First-principles data

When monolayer SnS on Sb(01-12) is calculated with r²SCAN+rVV10, the monolayer–substrate separation is 3.211 angstrom.